Calculated properties

Ga₃B₄P₇ (I4̄m2), -2% isotropic strain within the (100) plane | MACE-MPA-0 (machine-learned potential) | E_strain 8.140 meV atom⁻¹ | mean in-plane stress (negative in compression) -4.423 GPa
CoIrGe₂ (Pmn2₁), uniaxial strain ∥ [010]: +2% | LDA | DOS within ~0.2 eV of E_F 0.735 states/eV per atom
ZrTi₂Ru (P4mm) | HSE06 | incompressibility 148 GPa
TiSn₂Te₆ (P3̄1m) | r2SCAN+D3(BJ) | formation energy per atom -0.3 eV/atom
MgSeO₄ (Pmn2₁) | MN12-SX | theoretical E_g^dir 5.859 eV
Rb2NaInI2Cl2 (P2/m) | PET-MAD-S 1.6 (machine-learned potential) | incompressibility 14 GPa
FeGa₂Si (P6₃/mmc), -2.4% isotropic strain within the (0001) plane | HISS | lowest zone-centre optic mode frequency (negative when imaginary) 116.4 cm⁻¹
ordered Ge₀.₁₂₅Si₀.₈₇₅ (Pmm2) | r²SCAN | d_max from Si to its first coordination shell 2.398 angstrom
BaRuAs (P4/nmm) | HSE06 (remark: without LO-TO splitting) | highest optical phonon frequency at Γ 278 cm⁻¹
A-type La₂O₃, uniaxial strain ∥ [11̄00]: -1.5% | r²SCAN | lowest zone-centre optic mode frequency (negative when imaginary) 101.8 cm⁻¹ | average ε_∞ 4.446 | n_avg (long-wavelength limit, mean over directions) 2.109; vs experimental value: unstrained La2O3 (P-3m1): electronic permittivity = 4 (from refractive index squared), refractive index = 2
Ba₂Ag₅YSe₅S (Cm) | BEEF-vdW | hole eff. mass (directional harmonic avg.) 0.581 m_e
PtN₂O₂ (R3̄m), P = 3 GPa | LDA | lowest zone-centre optic mode frequency (negative when imaginary) 110.9 cm⁻¹
AgRhS2 (P3m1) | GGA-PBEsol | theoretical band gap E_g 0.5 eV
ordered Sc₀.₂₅Ga₀.₂₅Al₀.₅N (Cmmm), P = 12 GPa | GGA-PBEsol | lowest zone-centre optic mode frequency (negative when imaginary) 198.1 cm⁻¹ | orientation-averaged phonon thermal conductivity at 300 K 24.59 W m-1 K-1 | average lattice thermal conductivity of the isotopically pure crystal at 300 K 24.78 W m-1 K-1
LiMn₃S₄F₂ (P3̄m1), uniaxial strain ∥ [112̄0]: -2% | PBEsol+SOC | total magnetic moment per atom 1.2 μ_B/atom
LaCo₂PtAl₂ (Cccm) | GGA-PBEsol | average distance between Co and its 8 nearest neighbours 2.569 angstrom
In2AlN3 (P-3m1) | HSE06 | theoretical E_g^dir 2.291 eV
KAgZrF₆ (P312), P = 5 GPa | HSE12+SOC | theoretical band gap E_g 5.8 eV
SrPtSb2 (Cmmm) | OFR2 | DOS within ~0.2 eV of E_F 0.172 states/eV per atom
TiSn₃S₅Se₃ (R3m) | HSE06 | crystallographic density D_x 4.609 g/cm^3 | average nearest-neighbor distance 2.532 angstrom | a 7.477 angstrom | unit-cell parameter c 17.89 angstrom | average distance from the Ti site to its 6 nearest neighbors 2.525 angstrom
Sc5Al2N7 (R-3m), +1.5% biaxial strain in the (0001) plane | r²SCAN (remark: without LO-TO splitting) | highest optical phonon frequency at Γ 717 cm⁻¹
BN (Fmm2) | GW (G₀W₀@HSE06) | theoretical band gap E_g 5.5 eV; vs experimental value: BN (hexagonal, P63/mmc): band gap = 6.4 eV (approximate)
ordered Sr₀.₅Ca₀.₅I₀.₂₅Br₁.₇₅ (Cm) | HSE06+D3 | ΔH_mix relative to SrCaI₄ (P2/m) and SrCaBr₄ (P2/m) 2.744 meV atom⁻¹
Sr₂LiSi (Amm2) | vdW-DF3-opt1 | theoretical band gap E_g 0.0 eV